Computed values

| Compound | Space group | System | Theory | Result |
|---|---|---|---|---|
| β-molybdenum diboride | - | +1.5% (0001) biaxial strain | DFT-PBEsol | (ρλ)_c 7.059 10⁻¹⁶ Ω m²; strain energy 7.887 meV atom⁻¹; mean in-plane normal stress in the tension-positive convention 8.971 GPa |
| L12 ScGa3 | - | -0.75% (111) biaxial strain | DFT (r2SCAN) | (ρλ)_c 8.913 10⁻¹⁶ Ω m²; strain energy 1.024 meV atom⁻¹; mean in-plane normal stress in the tension-positive convention -1.191 GPa |
| alpha-titanium | P63/mmc | -3.6% (0001) biaxial strain | WC | (ρλ)_c 9.457 10⁻¹⁶ Ω m² |
| CaSn2Sb2 | P-3m1 | - | DFT-PBEsol | (ρλ)_c 47.15 10⁻¹⁶ Ω m² |
| D022 NbAl3 | I4/mmm | - | DFT-PBEsol | (ρλ)_c 65.70 10⁻¹⁶ Ω m² |
| W2Ta | P-3m1 | - | DFT-PBE | (ρλ)_c 8.726 10⁻¹⁶ Ω m² |
| Ti2Ga | P63/mmc | - | DFT-PBEsol | (ρλ)_c 6.027 10⁻¹⁶ Ω m² |
| AlB2-type ZrB2 | P6/mmm | - | DFT (r2SCAN) | (ρλ)_c 24.95 10⁻¹⁶ Ω m² |